DFT results

Formula & Space group & Functional & Electronic density of states N(E_F) with SO coupling [per eV per atom] \\
\hline
tetragonal InPt9Hf2 & #123 & DFT-r2SCAN & 0.37 \\